{"formula": "gaseous Se(SiH3)Cl", "case": "name: chloro(silyl)selenium", "xc": "G0W0@ωB97X-D3(BJ)//ωB97X-D3(BJ)", "remark": "not checked against measurements", "EB of occupied level 9 (numbered from the HOMO, degenerate levels grouped) [eV]": 21.7, "EB of occupied level 10 (numbered from the HOMO, degenerate levels grouped) [eV]": 26.0}